Simulation summary

Formula & System & Functional & Remark & Adsorption energy for molecular (undissociated) adsorption, negative if favourable [eV] \\
\hline
non-crystalline SiO2 with 4.1 surface OH groups per square nanometer & tetraisopropoxohafnium adsorbed on a full inhibitor layer of acetic acid (bound by AcOH + OH* → C2H3O2* + H2O; 3.4 per nm²), cell footprint 1.45 nm² & ωB97M-V//r2SCAN+rVV10 & not checked against measurements; one patch of a glass that a learned potential made; the slab has a lower form & -1.86 \\
bare (100) face of TiN & WCl5 adsorbed on a full inhibitor layer of acetylacetone (enol) (bound by Hacac → C5H7O2* + ½ H2; 3.4 per nm²), less one molecule per cell,, cell footprint 1.78 nm² & rev-vdW-DF2//r2SCAN+rVV10 & not checked against measurements & -2.29 \\
bare Ru(0001) & bis(ethylcyclopentadienyl)ruthenium adsorbed on a full inhibitor layer of acetylacetone (enol) (bound by Hacac → C5H7O2* + ½ H2; 2.5 per nm²), less one molecule per cell,, 1.57 nm² cell & optB88-vdW//r2SCAN+rVV10 & not checked against measurements & -1.21 \\
Cl-passivated Si(100)-2×1 with each dimer atom bonded to one Cl & Si2H6 adsorbed, cell footprint 1.18 nm² & rev-vdW-DF2//r2SCAN+rVV10 & not checked against measurements; a lower, reacted state exists & -0.22 \\
non-crystalline Al2O3 with 7.2 surface OH groups per square nanometer & HfI4 adsorbed, cell footprint 1.11 nm² & HSE06-D3(BJ)//r2SCAN+rVV10 & not checked against measurements; includes a surface proton's move; one patch of a glass that a learned potential made; the slab has a lower form & -2.93 \\
non-crystalline HfO2 with 6.7 surface OH groups per square nanometer & methoxo(methyl)bis(methylcyclopentadienyl)hafnium adsorbed on a full inhibitor layer of aniline (bound by aniline + OH* → C6H6N* + H2O; 4.2 per nm²), less one molecule per cell,, cell footprint 1.19 nm² & HSE06-D3(BJ)//r2SCAN+rVV10 & not checked against measurements; one patch of a glass that a learned potential made & -0.99 \\
bare W(110) & tricarbonyl(trimethylenemethane)ruthenium adsorbed on a full inhibitor layer of butanal (bound by butanal → C4H7O* + ½ H2; 4.0 per nm²), 1.48 nm² cell & r2SCAN+rVV10 & not checked against measurements & -0.44 \\
bare (110) face of molybdenum & NH3 adsorbed, cell footprint 1.12 nm² & r2SCAN+rVV10 & - & -1.22 \\